DFT results

We ran r2SCAN on trigonal MgPbSnS₃ (P3m1) and found that its electron effective mass is 0.31 m_0.

When trigonal Be₂CdZnO₄ (P3m1) is calculated with PBEsol, the electron effective mass is 0.28 m_0.

When GaAlIn2SbAs3 (Pmm2) is calculated with HSE06, the electron effective mass is 0.06 m_0.

We ran HISS on rhombohedral Ga₅NP₄ (R3m) and found that its electron effective mass is 0.16 m_0.

When orthorhombic Mg₃HgO₄ (Cmmm) is calculated with PBEsol, the electron effective mass is 0.22 m_0.

When cubic LiTiPdGa (F4̄3m) is calculated with r2SCAN, the electron effective mass is 2.39 m_0.

We ran r2SCAN on SrCuH3 (Cmc21) and found that its electron effective mass is 0.58 m_0.

We ran r2SCAN+D3(BJ) on TiGeN2O (Cc) and found that its electron effective mass is 2.15 m_0.